- B2 AlRu: DFT (PBEsol) DOS within ~0.2 eV of E_F 0.779 states/eV per atom, mean carrier speed at the Fermi energy 5.674 10⁵ m/s
- Sc2InN3 [I4/mmm, No. 139]: DFT (PBE) V/N 12.0 A^3/atom